DFT results

| Formula | Case | Method | Remark | Electromechanical coupling kt² [%] |
|---|---|---|---|---|
| wurtzite GaN with Ca on 12.5% of the cation sites and Ge on 12.5% of the cation sites | stress-free, one quasi-random Ga36Ca6Ge6N48 cell | PBEsol | not checked against measurements | 2.3 |
| (In, Gd)-codoped w-AlN with In on 8.33% and Gd on 8.33% of cation sites | fully relaxed Al₄₀In₄Gd₄N₄₈ supercell, one special quasi-random structure | r2SCAN | the same calculation in r2SCAN+rVV10 missed its lab check | 6.3 |